bare Mo(110), surface Mo atom (bonded to 10 Mo, and to C of the adsorbate; 0.1 Å above the adsorbate-free surface's top heavy atom; one of 2 alike) beside intact adsorbed C2H2, coverage 0.89 per nm² by RPBE ΔSCF on r2SCAN+rVV10 geometries => Mo 3d5/2 binding energy (referenced to the Fermi level, calibrated to one measured line) 227.77 eV, Mo 3d5/2 binding energy shift relative to the substrate peak -0.12 eV
otherwise H-passivated Si(001)-(2×1) surface, band of the rock of SiH3 bonded to Si (2 modes per cell) at the reacting site after the step SiH3CH3(g) → SiH3* + CH3* (at the two atoms of one dimer (bare Si and bare Si)), cell area 2.4 nm² by rev-vdW-DF2 (remark: the product may have lower forms) => ω_harm (intensity-weighted mean) 500 cm^-1
amorphous-phase InGaZnO4, Ga atom (bonded to 4 O; 3.89 Å from the defect) at an O vacancy with one H 4.1 Å away (charge -1; as H on metal; the missing O was bonded to 2 Ga and 1 Zn; the metals nearest to the vacant site are In at 2.0 Å, In at 2.1 Å, In at 2.4 Å, Ga at 2.8 Å and Ga at 3.5 Å) by LAK on r2SCAN geometries (remark: such values missed their lab check; a learned potential made the glass; it may ionize in a larger cell; metals trap two of the electrons, and in HSE06 such forms are almost never as stable as charge +1) => quadrupole interaction constant C_Q of the ⁷¹Ga nucleus -26.0 MHz
hydroxylated hexagonal La2O3(0001), with 10.0 OH per nm², surface O atom (bonded to 2 H and 2 La; donating an H bond to O; 0.2 Å below the adsorbate-free surface's top heavy atom) beside reacted Cl2 (split into 2 × Cl (on La)), coverage 0.83 per nm² by HSE06 ΔSCF on r2SCAN+rVV10 geometries (remark: its lab check passed, but had no case like this; one of several forms of this termination; the surface is metastable, as it has a lower form; other products may be lower; a little less sure, as it converged slowly) => O 1s BE (vs. E_vac of the adsorbate-free surface, one-point calibration to experiment) 536.97 eV